Computed values

compound, symmetry, case, functional, remark, substitution energy [eV]
GaIn4P3Sb2, F222, "Se-for-Sb substitution, site fraction 1/6", HSE06, doubtful: it includes the strain energy of another functional's geometry, -0.27
Hf3S3Se2Te, P3m1, "Sb-for-Te substitution, site fraction 1/4", r2SCAN, doubtful: it includes the strain energy of another functional's geometry, 1.42